DFT results

With DD-RSH-CAM, we obtain for Nb on Ga's site in GaAl7N8 (Cm) (an ordered alloy) a shortest Nb–N bond length, q = +2 of 1.92 Å, a Nb off-site displacement, q = +2 of 0.05 Å, a shortest Nb–N bond length, q = +1 of 1.95 Å, a Nb off-site displacement, q = +1 of 0.15 Å, a shortest Nb–N bond length, q = 0 of 2.04 Å and a Nb off-site displacement, q = 0 of 0.24 Å.